tetragonal Ta4V4Fe3Co (P4/nbm) / r2SCAN / DOS within ~0.4 eV of EF: 1.152 states/eV per atom / ΔH_mix relative to TaVCo (P4/nbm) and TaVFe (P4/nbm): -1.800 meV per atom
orthorhombic ZrTa5NiGe2 (Amm2) / r2SCAN / ρ: 13.06 g/cm^3 / average nearest-neighbor distance ⟨dNN⟩: 2.622 Å / unit cell dimension a: 3.485 Å / unit-cell edge length b: 12.30 Å / cell length c: 7.120 Å / average nearest-neighbor distance around Zr (CN = 2): 2.512 Å